r2SCAN predicts that Pt2AgZn in R-3m has a field gradient Vzz (Pt) of 11.7 ×10²¹ V/m² and a field gradient's asymmetry (Pt) of 0.00. r2SCAN gives Zr2Ir2Ge in C2/c a quadrupole coupling size (Ir) of 574 MHz and a highest NQR line (Ir) of 316 MHz. r2SCAN gives SrIrZnSn in R3m a quadrupole coupling size (Ir) of 523 MHz and a highest NQR line (Ir) of 262 MHz. r2SCAN gives Sc2NiIrAl4 in Amm2 a quadrupole coupling size (Ir) of 83.9 MHz and a highest NQR line (Ir) of 43.0 MHz.